Calculated properties

- La2PtAuAl6 (space group P4mm): PBEsol+SOC phonon-limited resistivity at 300 K 30.0 μΩ cm
- monoclinic Mg2Te3 (space group C2/c, No. 15): r²SCAN+rVV10 mean on site force constant (Mg) 58 N/m, mean on site force constant (Te) 85 N/m
- rhombohedral BaZr4(PO4)6 (space group R-3, No. 148), holes: r²SCAN+SOC (remark: The holes are so heavy that they may hop rather than move in bands, which the calculation assumes) Seebeck coefficient at 300 K (doping 1e+18 per cm³) 784 μV/K, Seebeck coefficient at 300 K (doping 1e+19 per cm³) 585 μV/K, Seebeck coefficient at 300 K (doping 1e+20 per cm³) 387 μV/K, Seebeck coefficient at 300 K (doping 1e+21 per cm³) 189 μV/K
- orthorhombic Hf2ZrN (space group Cmmm, No. 65): PBEsol+SOC resistivity rise at 300 K 0.39 % per K, resistivity at 77 K 3.1 μΩ cm, resistivity of 8nm wire along best of three axes at 300 K 33 μΩ cm, current weighted mean free path at 300 K 8.9 nm, Drude lifetime at 300 K 17 fs, electronic thermal conductivity by Wiedemann Franz at 300 K 32 W/(m K)